According to SevenNet-0 (machine-learned potential), PdCuTe$_{2}$Se$_{2}$ (P2) (4 + 4 superlattice) has an atomic volume of 23 Å³ per atom.
According to r2SCAN, YScN$_{2}$ (P4/mmm) (3 + 3 superlattice) has an atomic volume of 13 Å³ per atom.
According to r2SCAN, SrPt$_{3}$B (P4mm) has an atomic volume of 17 Å³ per atom.
At the MACE-MPA-0 (machine-learned potential) level, CaNiPdGeSi (P4/nmm) (1 + 1 superlattice) shows an atomic volume of 17 Å³ per atom.
At the PET-OMat-S (machine-learned potential) level, PtPdGe (P4/nmm) shows an atomic volume of 16 Å³ per atom.
At the r2SCAN level, WRh$_{2}$ (Cmcm) shows an atomic volume of 14 Å³ per atom.
At the r2SCAN level, HfZrAl (Amm2) (1 + 1 superlattice) shows an atomic volume of 20 Å³ per atom.
According to PBEsol, ZnCdAs$_{4}$ (P222$_{1}$) (2 + 2 superlattice) has an atomic volume of 23 Å³ per atom.